{"compound": "Al7 Co1", "space_group": "P2/m", "system": "Ge substitutional on Al (Ge_Al) (site 2 of 5), 14.3% Ge-doped", "method": "revTPSS", "electronic density of states near the Fermi level (within about 0.4 eV) [states/eV per atom]": 0.427}